Computed values

Compound  Symmetry  Theory  Result
CaSn2Se3  Immm  r²SCAN+rVV10  electron mass (along b) 0.087 m_e; electron mass (along c) 0.43 m_e; electron mass (along a) 0.60 m_e
Na6Sn2Se7 (sodium tin selenide)  C2/c  r²SCAN+rVV10  electron mass (at 3° from [101]) 0.38 m_e; electron mass (across that direction) 0.30 m_e
Li2SrGeS4  I-42m  DFT-r2SCAN  electron mass (in the ab plane) 0.49 m_e; electron mass (along c) 0.41 m_e
LiNiIrF6 (lithium nickel iridium fluoride)  P42nm  r²SCAN+U  electron mass (in the ab plane) 15 m_e; electron mass (along c) 11 m_e
SrCu4TiO(PO4)4  P4212  DFT-r2SCAN  electron mass (in the ab plane) 8.4 m_e; electron mass (along c) 42 m_e
Ba3NiSb2O9  P-3m1  r²SCAN+U  electron mass (in the ab plane) 0.23 m_e; electron mass (along c) 0.27 m_e
Na2BrCl  R-3m  DFT-r2SCAN  electron mass (in the ab plane) 0.38 m_e; electron mass (along c) 0.37 m_e
Ba3SrIrO6 (barium strontium iridium oxide)  R-3c  DFT-r2SCAN  electron mass (in the ab plane) 4.3 m_e; electron mass (along c) 7.8 m_e